Calculated properties

Task: estimate the DFT-LDA result for InAgO (P4/mmm).
Answer: N(E) within ~0.2 eV of EF 0.272 states/eV per atom, average Fermi velocity 5.289 10⁵ m/s, Hill-averaged shear modulus GH 7.64 GPa, VRH Young's modulus 22.33 GPa, elastic stiffness coefficient c11 100.4 GPa and elastic stiffness coefficient c12 89.51 GPa

Q: What does DFT-LDA give for ZrNiSi2 (Pmn21) (biaxially strained by +1% in the (001) plane)?
A: The N(E) within ~0.2 eV of EF is 0.277 states/eV per atom.

Task: estimate the r²SCAN result for WCrP2Cl2 (P-6m2).
Answer: N(E) within ~0.2 eV of EF 0.802 states/eV per atom

Q: What does r²SCAN give for SnSi4CGe4 (R3m)?
A: The N(E) within ~0.2 eV of EF is 0.070 states/eV per atom.

Task: estimate the LAK result for SnZn3Se4 (P4/mmm) (remark: doubtful).
Answer: N(E) within ~0.2 eV of EF 0.166 states/eV per atom

Task: estimate the r²SCAN result for LaFeGe (P-62m).
Answer: N(E) within ~0.2 eV of EF 0.315 states/eV per atom, spin polarization near the Fermi level -35.58 % and largest local magnetic moment (spin contribution) 3.080 μB

Q: What does WC give for Fe2Ni (P-3m1)?
A: The N(E) within ~0.2 eV of EF is 1.155 states/eV per atom, the average Fermi velocity is 2.689 10⁵ m/s, the spin polarization near the Fermi level is -18.78 % and the largest local magnetic moment (spin contribution) is 2.392 μB.

Task: estimate the r²SCAN result for TaNb2CN2 (P-6m2).
Answer: N(E) within ~0.2 eV of EF 0.382 states/eV per atom

Q: What does GGA-PBEsol give for BiRuO3 (R3c) (+2.4% uniaxial strain along [0001])?
A: The N(E) within ~0.2 eV of EF is 0.658 states/eV per atom, the strain energy is 2.628 meV/atom and the uniaxial normal stress (compression negative) is 2.980 GPa.

Q: What does GGA-PBEsol give for Heusler Ni2MnGe (at 3 GPa)?
A: The N(E) within ~0.2 eV of EF is 0.658 states/eV per atom, the average Fermi velocity is 4.038 10⁵ m/s, the spin polarization near the Fermi level is -25.98 % and the largest local magnetic moment (spin contribution) is 3.208 μB.

Q: What does r²SCAN give for TiAl (P4/nmm) (-1.5% uniaxial strain along [100])?
A: The N(E) within ~0.2 eV of EF is 0.895 states/eV per atom, the average Fermi velocity is 2.631 10⁵ m/s, the strain energy is 2.048 meV/atom and the uniaxial normal stress (compression negative) is -2.587 GPa.

Q: What does DFT-LDA give for orthorhombic OsB2 (Pmmn) (at 4 GPa)?
A: The N(E) within ~0.2 eV of EF is 0.206 states/eV per atom.

Q: What does MS2 give for Pt3TeSe5 (P3m1) (biaxially strained by +4.5% in the (0001) plane, cell otherwise fixed) (remark: doubtful: the average over energy may be far from the value at the Fermi level itself, and can even change the other way)?
A: The N(E) within ~0.2 eV of EF is 0.259 states/eV per atom.

Q: What does rSCAN give for an isolated sheet of PbGeCTe (biaxially strained in plane by -1%) (remark: doubtful)?
A: The N(E) within ~0.2 eV of EF is 0.209 states/eV per atom.

Q: What does GGA-PBE give for WMo (Cmmm) (+1% biaxial strain in the (010) plane)?
A: The N(E) within ~0.2 eV of EF is 0.547 states/eV per atom, the average Fermi velocity is 7.555 10⁵ m/s, the strain energy is 4.248 meV/atom and the direction-averaged in-plane stress σip (positive for tension) is 4.451 GPa.

Task: estimate the GGA-PBE result for HfTiN2 (P4/mmm).
Answer: N(E) within ~0.2 eV of EF 0.403 states/eV per atom and average Fermi velocity 7.414 10⁵ m/s

Task: estimate the GGA-PBEsol result for WNb2 (Fmmm).
Answer: N(E) within ~0.2 eV of EF 0.875 states/eV per atom and average Fermi velocity 5.823 10⁵ m/s

Task: estimate the GGA-PBEsol result for Fe3Ni5 (Pmm2).
Answer: N(E) within ~0.2 eV of EF 1.001 states/eV per atom, spin polarization near the Fermi level -65.88 % and largest local magnetic moment (spin contribution) 2.704 μB

Q: What does WC give for TaW2Mo2C5 (P3m1)?
A: The N(E) within ~0.2 eV of EF is 0.287 states/eV per atom.

Q: What does TPSS give for TaTiCo6 (P-6m2)?
A: The N(E) within ~0.2 eV of EF is 1.027 states/eV per atom.

Task: estimate the rev-vdW-DF2 result for PbZnO2 (R-3m) (remark: doubtful).
Answer: N(E) within ~0.2 eV of EF 0.033 states/eV per atom

Task: estimate the DFT-LDA result for Sb3N5 (Imm2) (remark: doubtful).
Answer: N(E) within ~0.2 eV of EF 0.019 states/eV per atom

Q: What does GGA-PBEsol give for ZrTiNb2N4 (R3m)?
A: The N(E) within ~0.2 eV of EF is 0.391 states/eV per atom.

Task: estimate the SCAN result for Ir2PtNiSi4 (Pm) (in the unit cell of Co2PtNiSi4) (remark: doubtful: the k-mesh, or the interpolation on it, may be too coarse).
Answer: N(E) within ~0.2 eV of EF 0.208 states/eV per atom